[DFT-PBEsol] interstitial O solute at the 48.9° asymmetric Σ51 GB, (1 4̄ 0)/(1̄0 2̄ 7), in bcc Mo, site ranked 115 of 121 from the most stable by a learned potential, 0.81 solute atoms per nm² (remark: not checked against measurements): segregation energy E_seg, referenced to the lowest-energy site in bulk Mo (negative means segregation is favorable) = -0.50 eV